DFT results

LiLaSn₂O₆ (space group No. 123) / DFT-PBE / electron effective mass m*: 0.21 m_0
In2Ga2NAs3 (space group Pm) / DFT (LDA) / cell volume per atom: 21.4 Å^3/atom